Simulation summary

| Formula | Symmetry | Method | Total (electronic + ionic) dielectric constant | expt. |
|---|---|---|---|---|
| Ra$_2$LuTaO$_6$ | R$\bar{3}$m, #166 | PBE0 | 46.4 | - |
| Ca$_2$SiO$_3$(CN$_2$) | P$\bar{6}$2m, #189 | PBE0 | 8.3 | - |
| silicon dioxide (SiO$_2$) | Fdd2, #43 | r²SCAN | 4.3 | SiO2 (amorphous): static permittivity = 3.9 (298 K) |
| SrTi2O5 | Cmcm | r²SCAN | 65.8 | - |
| Ba$_3$SrSc$_2$Ta$_2$O$_{12}$ | Pn$\bar{3}$m, #224 | HSEsol | 45.3 | - |
| α-chromic oxide | - | r2SCAN+U, with HSE06's ε∞ | 10.2 | static permittivity = 11.9 |
| Ra$_4$Ba$_2$Hf$_5$TiO$_{18}$ | P$\bar{3}$m1, #164 | r²SCAN | 60.2 | - |
| Si$_2$C$_5$ | Pna2$_1$, #33 | r²SCAN | 8.7 | - |